{"formula": "calcium acetylide", "sg": "Immm, No. 71", "xc": "r2SCAN", "second-order elastic constant C11 [GPa]": 110, "second-order elastic constant C12 [GPa]": 51.2, "second-order elastic constant C13 [GPa]": 16.8, "second-order elastic constant C22 [GPa]": 149, "second-order elastic constant C23 [GPa]": 23.7, "second-order elastic constant C33 [GPa]": 127}
{"formula": "312 MAX phase SnTi3C2", "xc": "r2SCAN", "ρ × λ (worst axis) [×10⁻¹⁶ Ω m²]": 19.6}